DFT results

formula & symmetry & case & theory & result \\
\hline
ZrTiVN3 & P3m1 & -2% biaxial strain in the (11-20) plane & MACE-MPA-0 (machine-learned potential) & strain energy 11.35 meV atom⁻¹; mean biaxial stress (tension positive) -9.391 GPa \\
ZrWMo2S8 & Pmm2 & -1% uniaxial strain along [100] & optB88-vdW & strain energy 1.043 meV atom⁻¹; applied uniaxial stress (σ > 0 for tension) -1.798 GPa \\
KNbO3 & #99 & +0.8% uniaxial strain parallel to [100] & CHGNet 0.3.0+D3(BJ) (machine-learned potential) & strain energy 0.612 meV atom⁻¹; applied uniaxial stress (σ > 0 for tension) 1.858 GPa \\
AsCdPd5 & #123 & -0.75% uniaxial strain parallel to [001] & MACE-MPA-0 (machine-learned potential) & strain energy 0.339 meV atom⁻¹; applied uniaxial stress (σ > 0 for tension) -0.861 GPa \\
GeO6SnZn2 & #146 & under biaxial strain of -2% in the (0001) plane & rigid-ion Morse (force field) & strain energy 11.24 meV atom⁻¹; mean biaxial stress (tension positive) -8.842 GPa \\
K2NbO6Ta & #38 & under biaxial strain of +0.75% in the (001) plane & GGA-PBEsol & strain energy 1.705 meV atom⁻¹; mean biaxial stress (tension positive) 3.103 GPa \\
TaNb2P3 & Cm & -4.5% uniaxial strain along [010], other dimensions held & GGA-PBEsol & strain energy 39.76 meV atom⁻¹; applied uniaxial stress (σ > 0 for tension) -18.18 GPa \\
Ga3AlP3Sb & P3m1 & +3% biaxial strain in the (10-10) plane, other dimensions held & PET-OMAD-S+D3(BJ) (machine-learned potential) & strain energy 20.03 meV atom⁻¹; mean biaxial stress (tension positive) 4.668 GPa \\
α-N4Si3 & - & under biaxial strain of -1.6% in the (0001) plane & MACE-MPA-0 (machine-learned potential) & strain energy 7.800 meV atom⁻¹; mean biaxial stress (tension positive) -7.484 GPa \\
CGaTa2 MAX phase & - & +0.5% uniaxial strain parallel to [0001] & PET-MAD-S 1.6 (machine-learned potential) & strain energy 0.246 meV atom⁻¹; applied uniaxial stress (σ > 0 for tension) 1.097 GPa \\
Al2As2GaP & #119 & under biaxial strain of +2% in the (001) plane & r²SCAN & strain energy 6.730 meV atom⁻¹; mean biaxial stress (tension positive) 2.420 GPa \\
GeO4Sn & #14 & under biaxial strain of +0.5% in the (001) plane & GGA-PBEsol & strain energy 0.430 meV atom⁻¹; mean biaxial stress (tension positive) 1.625 GPa \\